We ran r²SCAN+rVV10 on the reaction O-MoCl4* + AlMe3 → O-MoMeCl3* + AlMe2Cl (ligand swap with a co-reactant; following O-H* + MoCl5 → O-MoCl4* + HCl; the grafted Mo is bonded to one O of the surface) on SiO2(101) surface (α-cristobalite) bearing 4.9 OH/nm² as single silanols (1.63 nm² cell) and found that its length of the new Mo-C bond in the product is 2.09 Å.